{"formula": "SrPdAuGa2", "sg": "#129", "xc": "r²SCAN", "remark": "metallic, and in good metals electrons carry most of the heat", "bulk-to-shear modulus ratio": 3.45, "longitudinal wave velocity [km s⁻¹]": 3.64, "shear wave velocity [km s⁻¹]": 1.66, "average sound velocity [km s⁻¹]": 1.88, "Debye temperature θD [K]": 203, "minimum lattice thermal conductivity κ_min [W/m-K]": 0.51}
{"formula": "Mg3N2", "sg": "R-3c", "xc": "r²SCAN", "bulk-to-shear modulus ratio": 1.42, "longitudinal wave velocity [km s⁻¹]": 9.17, "shear wave velocity [km s⁻¹]": 5.53, "average sound velocity [km s⁻¹]": 6.11, "Debye temperature θD [K]": 796, "minimum lattice thermal conductivity κ_min [W/m-K]": 2.2}